Simulation summary

Compound; Space group; Functional; Result
PuNi3-type YNi₃; -; r²SCAN; "C_abs/V of a small sphere in water (400–700 nm) 16 μm²/μm³; C_abs/V of a small sphere in water (700–1350 nm) 4.0 μm²/μm³"
Ba2 Li2 Np1 S5; C2/m; r²SCAN; formation energy from the elements -2.1 eV per atom
Ti2PdZn8; C2/m; r²SCAN; "mean Bader charge on titanium atoms 1.03 e; mean Bader charge on palladium atoms -0.65 e; mean Bader charge on zinc atoms -0.18 e"
CrF4; P21/c; r2SCAN+U+rVV10; "depth of the opposite-spin VBM below the overall VBM 1.65 eV; opposite-spin conduction band edge above the CBM 1.53 eV"
LiPd2AgH2; Cmmm; r²SCAN; "NN Pd–H separation 1.97 Å; NN Li–H separation 2.03 Å; NN Ag–H separation 2.24 Å"
MgFe4Sn6; I-42m; r²SCAN; "C11 135 GPa; C12 32.1 GPa; C13 47.8 GPa; C33 125 GPa; C44 45.5 GPa; C66 29.5 GPa"
B4 Eu1 Ga3 O12; C2; r²SCAN; electron effective mass m* 22.00 m0
Pt4 Rh1 Sc5; P4/mmm; r²SCAN; maximum ρλ over the transport axes 11.7 ×10⁻¹⁶ Ω m²